Q: What does r2SCAN+rVV10 give for Zn3Rh2Ba in Cmcm, orthorhombic?
A: The net magnetic moment μ is 0.0 μ_B/atom.

Task: estimate the r2SCAN0 result for Mg7Ca25O32 in Fmmm, orthorhombic.
Answer: V/N 13 Å³/atom